First-principles data

rev-vdW-DF2//r2SCAN+rVV10 gives the reaction Ru(tmm)(CO)3 → Ru(tmm)(CO)2* + CO (Ru(tmm)(CO)3 = tricarbonyl(trimethylenemethane)ruthenium) at a full inhibitor layer of butanethiol (bound by BuSH + OH* → C4H9S* + H2O; 5.2 per nm²) on amorphous InGaZnO₄ with 6.9 OH per 100 Å² of surface (lateral cell area: 1.16 nm²) (remark: not checked against measurements; from a constrained structure, not a true saddle; one patch of a glass that a learned potential made; the slab has a lower form) a transition-state energy (relative to the separated reactants) of 5.65 eV, an activation barrier (from the adsorbed state) of 6.13 eV and a shift of the transition-state energy by the inhibitor (inhibited less uninhibited surface, each at its best site) of 4.73 eV. transition-state theory on rev-vdW-DF2//r2SCAN+rVV10 predicts that p-toluidine adsorbed on methylated a-SiO₂ slab modeling SiOCH, bearing 2.8 Si-CH₃ groups and 1.4 OH groups per nm² (at a gas pressure of 10 Pa, in a 1.45 nm² simulation cell) (remark: not checked against measurements; one patch of a glass that a learned potential made; the slab may have a lower form) has a log10 of the equilibrium fractional coverage by the intact molecule, ignoring reactions (250 °C) of -5.4.